Simulation summary

clean m-ZrO₂(1̄11), reaction Zr(OiPr)3* + iPrOH(g) → Zr(OiPr)4* + H* (on O) at a top Zr atom (originally bonded to 6 O), lateral cell area of 1.33 nm² by rev-vdW-DF2//r2SCAN+rVV10 (remark: not checked against measurements; a state may be metastable; crowded by its periodic images; the last uptake includes an O atom's return to its site) → reaction energy of the ligand's uptake -0.86 eV
ScF₃(100) (6-fold coordinated site), reaction Sc* + F* + Ga(NMe2)3(g) → Sc(NMe2)* + GaF(NMe2)2(g) at a top Sc atom (originally bonded to 6 F), lateral cell area of 1.62 nm² by rev-vdW-DF2//r2SCAN+rVV10 (remark: not checked against measurements) → reaction energy of the ligand's uptake 0.46 eV
HfF4(100), reaction Hf(dmae)2* + F* + Hdmae(g) → Hf(dmae)3* + HF(g) (dmae = 2-dimethylaminoethoxide) at a top Hf atom (originally bonded to 6 F), 1.52 nm² cell by rev-vdW-DF2//r2SCAN+rVV10 (remark: not checked against measurements; a state may be metastable) → reaction energy of the ligand's uptake 0.31 eV
CaF2(111), reaction Ca(OCH3)* + F* + Si(CH3)3(OCH3)(g) → Ca(OCH3)2* + SiF(CH3)3(g) at a top Ca atom (originally bonded to 7 F), 1.52 nm² cell by rev-vdW-DF2//r2SCAN+rVV10 (remark: not checked against measurements) → reaction energy of the ligand's uptake 0.24 eV
fluorinated bixbyite In₂O₃(111) with 3.4 F/nm², reaction In* + THF(g) → In(THF)* at a top In atom (originally bonded to 3 O and 3 F), lateral cell area of 1.78 nm² by HSE06-D3(BJ)//r2SCAN+rVV10 (remark: not checked against measurements; a state may be metastable) → reaction energy of the ligand's uptake -0.58 eV
fluorinated rutile SnO2(110), with 9.3 F per nm², reaction Sn(Me2amd)2* + F* + H(Me2amd)(g) → Sn(Me2amd)3* + HF(g) (Me2amd = N,N'-dimethylacetamidinate) at a top Sn atom (originally bonded to 5 O and 1 F), 1.29 nm² cell by RPBE//r2SCAN+rVV10 (remark: not checked against measurements; a state may be metastable; crowded by its periodic images; sensitive to the slab's thickness) → reaction energy of the ligand's uptake 1.51 eV
bare anatase TiO₂(101), reaction Ti(tfac)* + Htfac(g) → Ti(tfac)2* + H* (on O) (tfac = trifluoroacetylacetonate) at a top Ti atom (originally bonded to 5 O), lateral cell area of 1.55 nm² by ωB97M-V//r2SCAN+rVV10 (remark: not checked against measurements; a state may be metastable; the last uptake includes an O atom's return to its site) → reaction energy of the ligand's uptake -1.08 eV
GaF3(01-12) with one added GaF3 unit, reaction Ga* + F* + SiI4(g) → GaI* + SiFI3(g) at the added Ga atom (originally bonded to 6 F), 2.01 nm² cell by HSE06-D3(BJ)//r2SCAN+rVV10 (remark: not checked against measurements) → reaction energy of the ligand's uptake -1.03 eV
HfF4(100), reaction Hf* + F* + NH3(g) → Hf(NH2)* + HF(g) at a top Hf atom (originally bonded to 6 F), 1.52 nm² cell by ωB97M-V//r2SCAN+rVV10 (remark: not checked against measurements) → reaction energy of the ligand's uptake 0.70 eV
AlF₃/α-AlF₃(011̄2) with one AlF₃ unit added, reaction Al(NH2)2* + F* + NH3(g) → Al(NH2)3* + HF(g) at the added Al atom (originally bonded to 5 F), lateral cell area of 1.92 nm² by rev-vdW-DF2//r2SCAN+rVV10 (remark: not checked against measurements) → reaction energy of the ligand's uptake 0.58 eV
amorphous HfOF₂, reaction Hf(NMe2)2* + F* + Ga(NMe2)3(g) → Hf(NMe2)3* + GaF(NMe2)2(g) at a top Hf atom (originally bonded to 6 F), lateral cell area of 1.39 nm² by r2SCAN+rVV10 (remark: not checked against measurements; one site of one small amorphous model) → reaction energy of the ligand's uptake 0.46 eV
GaN(0001) with 0.75 ML Cl (relative to top-layer Ga), reaction Ga(NH2)* + Cl* + NH3(g) → Ga(NH2)2* + HCl(g) at a top Ga atom (originally bonded to 3 N and 2 Cl), lateral cell area of 1.05 nm² by HSE06-D3(BJ)//r2SCAN+rVV10 (remark: not checked against measurements; a state may be metastable; the polar slab has an unscreened field) → reaction energy of the ligand's uptake 0.73 eV
beta-PbF₂ (111), reaction PbH* + F* + H2(g) → PbH2* + HF(g) at a top Pb atom (originally bonded to 7 F), lateral cell area of 1.35 nm² by r2SCAN+rVV10 (remark: not checked against measurements; a state may be metastable; may include a rearrangement of the surface) → reaction energy of the ligand's uptake 1.57 eV
MnCl₂(101̄4) surface, reaction Mn* + Cl* + HNMe2(g) → Mn(NMe2)* + HCl(g) at a top Mn atom (originally bonded to 5 Cl), lateral cell area of 1.58 nm² by r2SCAN+rVV10 (remark: not checked against measurements) → reaction energy of the ligand's uptake 1.00 eV
SrF₂(111) surface, reaction Sr(dmae)* + F* + Hdmae(g) → Sr(dmae)2* + HF(g) (dmae = 2-dimethylaminoethoxide) at a top Sr atom (originally bonded to 7 F), lateral cell area of 1.29 nm² by r2SCAN+rVV10 (remark: not checked against measurements; crowded by its periodic images) → reaction energy of the ligand's uptake 0.32 eV
β-Si3N4(0001) with 6.0 F and 6.0 NH per nm², reaction Si* + F* + CH3COOH(g) → Si(CH3COO)* + HF(g) at a top Si atom (originally bonded to 3 N and 1 F), 1.50 nm² cell by r2SCAN+rVV10 (remark: not checked against measurements) → reaction energy of the ligand's uptake 0.54 eV